According to r2SCAN + T-matrix and Boltzmann transport, boron incorporated on the arsenic sublattice (BAs) in zinc blende InAs (q = -2, defect density 1×10²⁰ cm⁻³, without phonon-carrier scattering) (remark: this method missed its lab check on dopants that give free carriers; the host's gap nearly or wholly closes in this functional) has a κ_L (300 K, defect mass perturbation only) of 21.4 W/mK. At the r2SCAN + T-matrix and Boltzmann transport level, Ta on Ge's site in diamond-cubic Ge in Fd-3m (charge -1, 2 unpaired electrons, no free-carrier scattering, 1e20 defects/cm³) (remark: this method missed its lab check on dopants that give free carriers; leaves out scattering by the defect's spin or reorientation) shows a phonon thermal conductivity k_ph at 300 K for a Casimir length of 20 nm of 6.48 W/mK, a phonon thermal conductivity k_ph at 300 K for a Casimir length of 100 nm of 11.9 W/mK and a phonon thermal conductivity k_ph at 300 K for a Casimir length of 1000 nm of 19.3 W/mK.